With AM05, we obtain for ZrMo3V2N6 in P3m1, trigonal (remark: doubtful: it includes the strain energy of another functional's geometry) an E_form of -1.1 eV/atom. Calculations on Cs2ScCl5 in P4/mmm, tetragonal with DFT (r2SCAN) (remark: doubtful) yield an orientationally averaged effective hole mass (harmonic average) of 1.842 mₑ. Calculations on Mg2CdGeS4 in Cm with vdW-DF-C09 (remark: doubtful) yield a density of electronic states g(E) within roughly 0.2 eV on either side of the Fermi level of 0.022 states/eV per atom. Calculations on ordered Sr0.5Ca0.5N2 in C2, monoclinic with vdW-DF3-opt1 yield a density of electronic states g(E) within roughly 0.2 eV on either side of the Fermi level of 0.435 states/eV per atom.